Computed values

AgAu8Pd2 (C2/m) / r²SCAN+SOC / density of states N(E) averaged over approximately EF ± 0.4 eV: 0.307 states/eV per atom
Nb3TaC2(010) slab (Pmn21), slab thickness = 10.9 Å / r2SCAN / surface energy per unit area: 3.35 J/m^2